DFT results

At the PET-MAD-S 1.6 (machine-learned potential) level, MoZrSi<sub>2</sub> (R-3m, No. 166) shows a ΔH<sub>f</sub> of -0.28 eV/atom.
According to PET-OMAD-S (machine-learned potential), GeSi<sub>2</sub>N<sub>4</sub> (Pm, No. 6) (+0.5% axial strain in the [100] direction) has a volume per atom of 11.1 Å^3/atom.
At the r2SCAN meta-GGA level, GaIn<sub>2</sub>AlAs<sub>4</sub> (P-42m, No. 111) (+0.8% axial strain in the [001] direction) (remark: without LO-TO splitting) shows a highest-frequency Γ mode without LO–TO splitting of 338 1/cm.
At the DFT (PBEsol) level, 2H-BaCoO3 (P63/mmc) (+2% biaxial strain in the (0001) plane) shows a magnetization M of 0.20 μ_B/atom.